Computed values

InAgCs2Cl6 double perovskite (No. 225) by M05-2X -> calculated bandgap energy 5.29 eV